First-principles data

Compound & Symmetry & System & Theory & Remark & Result \\
\hline
interstitial O in amorphous InGaZnO4 & - & at a site where it rests at charge 0 as a peroxide ion, with O bonded to Ga at 1.96 Å, Zn at 2.07 Å, In at 2.38 Å, and O bonded to Ga at 2.05 Å, Ga at 2.12 Å, In at 2.38 Å & DD-PBE0 & a learned potential made the glass; not checked against measurements, and a related check on crystals missed; one site in one model; includes a lasting rearrangement of the glass & transition level below conduction band (0/-2) 1.51 eV; transition level above valence band (0/-2) 2.09 eV \\
baddeleyite-type HfO$_{2}$ & - & selenium on the oxygen site, O site with Hf coordination number 3 and average bond distance 2.08 Å, supercell moment 0 μB for charge 0, 1 μB for charge -1 & HISS + one-dimensional multiphonon theory with HSE06 coupling & near or past the s-wave limit, so it only shows fast capture; such values missed their lab check badly, and real capture can be far faster & direct multiphonon capture cross-section at 300 K (electron capture at charge 0) 7.5e-15 cm² \\
polar orthorhombic (Pca21) ZrO2 with Ta on 3.12% of the cation sites and N on 1.56% of the anion sites & - & stress-free, one quasi-random Zr31TaO63N cell & PBEsol & not checked against measurements & Hill bulk modulus 209 GPa; Hill shear modulus 104 GPa \\
amorphous indium gallium zinc oxide with an atomic ratio of In:Ga:Zn = 1:1:2 & - & O atom (bonded to 1 Ga and 2 Zn; 3.43 Å from the defect) at interstitial H (charge -1; as a hydroxyl; nearest metals Zn at 2.3 Å, Zn at 2.5 Å, Zn at 2.6 Å, In at 2.9 Å and Zn at 2.9 Å) & r²SCAN & not checked against measurements; a learned potential made the glass; it may ionize in a larger cell; metals trap two of the electrons, and in HSE06 such forms are almost never as stable as charge +1; includes a lasting rearrangement of the glass; without the cell's charged background, about 0.2 eV higher per unit of positive charge; with the core hole its sign may differ & initial-state O 1s binding-energy shift (relative to its element's mean in the defect-free film) -0.26 eV; initial-state O 1s binding-energy shift (relative to the same atom without the defect) 0.09 eV \\
cubic RuSi & #221 & freestanding (111) thin film (t = 0.76 nm), 9 atomic layers, Si-terminated on both sides, T = 300 K, transport along [1-21] & PBEsol + non-self-consistent spin-orbit coupling on rescaled r2SCAN geometries & not checked against measurements & ballistic conductance per width 6.58 G₀/nm; ballistic conductance per cross-sectional area 0.674 ×10¹⁵ S/m²; ratio to the bulk's ballistic conductance per area 1.55; ratio to the bulk's conductivity (at the same constant relaxation time) 0.854 \\
isolated neutral Na–S atom pair & - & lowest-energy state found, zero impact parameter, as a function of c.m. collision energy & scalar-relativistic MP2 & not checked against measurements & distance of closest approach (at 1000 eV) 0.3727 Å; distance of closest approach (at 3000 eV) 0.2286 Å \\
Mn at the coherent Rh(111)/Ru(0001) interface & - & 0.75 nm² of interface per solute atom, supercell with 1:1 surface cells, rotation angle 0°, in-plane strains in Ru of -0.6% and -0.6% & RPBE & the same calculation in r2SCAN missed its lab check; an idealized interface, with no sites tried inside the Ru; the conductor would break within itself first & Rice-Wang change in the work of separation per solute atom (negative if embrittling) (solute on the Rh fracture surface) -0.10 eV \\
(Zn, Zr)-codoped w-AlN with Zn on 8.33% and Zr on 8.33% of cation sites & - & (0001) thin film under -1% biaxial strain, one quasirandom Al$_{40}$Zn$_{4}$Zr$_{4}$N$_{48}$ supercell, monodomain state & PBEsol & the same calculation in r2SCAN+rVV10 missed its lab check & piezoelectric constant d33,f of a clamped film (along its normal) 5.15 pm/V \\
clean Si(001)-(2×1) & - & reaction NH3(g) → NH2* + H* (dissociative adsorption) at neighbouring atoms of two dimers in one row (bare Ge and bare Ge), surface cell area 2.36 nm² & r2SCAN+rVV10 & the adsorbed state is at another site & zero-point correction to the activation barrier (from the adsorbed state) -0.21 eV; zero-point correction to the adsorption energy before reaction 0.15 eV \\
Ta3N5 & Cmcm & interstitial Ni & DD-RSH-CAM & this charge state isn't settled & distance from the Ni atom to its nearest neighbour, N (charge +2) 2.18 Å \\
atomic B adsorbed on Ir(211) precovered with 14.6 F per nm² & - & 1.09 nm² cell & optB88-vdW//rev-vdW-DF2 & the same calculation in rev-vdW-DF2 missed its lab check on clean surfaces; the layer rearranges into a higher form than its reference, and a lower one may exist; an adsorbed state may be short-lived; the layer has a lower arrangement that the search missed & formation energy (against BH3(g) and H2(g)) 0.07 eV; change in adsorption energy from the clean surface (positive if weaker) 2.05 eV \\
gas-phase reaction SiH2I2 + NH3 → SiH2I(NH2) + HI & - & - & CCSD(T)//PBE0-D3(BJ) & not checked against measurements; the barrier from the reactants' complex may be much higher & activation enthalpy at 298 K (one step, from separated reactants) 16.9 kJ/mol \\